{"compound": "gas-phase dissociative ionization e⁻ + Zr(CF3)(OMe)3 → Zr(CF3)(OMe)2⁺ (rearranged) + OCH3 + 2 e⁻", "method": "r2SCAN-D4//ωB97X-D3(BJ)", "remark": "not checked against measurements", "thermodynamic threshold energy at 0 K [eV]": 9.91}
{"compound": "a-In–Ga–Zn–O with cation ratio In:Ga:Zn = 4:1:1", "system": "Ga atom (bonded to 5 O; 3.44 Å from the defect) at interstitial H (charge +1; as a hydroxyl; nearest metals In at 2.7 Å, In at 2.8 Å, In at 2.9 Å, In at 3.0 Å and In at 3.1 Å)", "method": "HSE06 on r2SCAN geometries", "remark": "such values missed their lab check; a learned potential made the glass; includes a lasting rearrangement of the glass", "⁷¹Ga quadrupole coupling constant (C_Q) [MHz]": 15.7}
{"compound": "bare Ta(110)", "system": "surface Ta atom (bonded to 10 Ta, and to O of the adsorbate; 0.1 Å above the adsorbate-free surface's top heavy atom; one of 2 alike) beside intact adsorbed MeOH, coverage 0.81 per nm²", "method": "r2SCAN on r2SCAN+rVV10 geometries", "remark": "at best metastable, as a reacted form is lower", "Bader effective charge of tantalum in the ground state [e]": 0.06, "Bader charge on Ta in the core-hole state, including the charge of the hole [e]": -0.64}
{"compound": "electron-induced dipolar dissociation of gaseous POF into F⁻ and PO⁺", "method": "r2SCAN-D4//ωB97X-D3(BJ)", "remark": "not checked against measurements", "thermodynamic threshold energy at 0 K [eV]": 10.90}